DFT results

crystal  symmetry  system  method  remark  result
Ta3N  P-6m2  -  rVV10  -  calculated energy band gap 0.00 eV
K2HOCl  P21/m  +1% strain applied along the [001] axis  r²SCAN  without LO-TO splitting  top zone-centre optical mode 3775 cm^-1